DFT results

Q: What does HSE06 give for substitutional selenium in c-silicon (charge +1, spin 1/2, about Td symmetry, nucleus: Si with 4 Si at 2.36 Å, 5.92 Å from the atom with the most spin, mean of 24 alike) (remark: the isotropic part lacks core polarization)?
A: The isotropic hyperfine interaction with the ²⁹Si nucleus is -2.60 MHz and the ²⁹Si anisotropic HFCC A_aniso (A∥ = A_iso + 2A_aniso) is -0.09 MHz.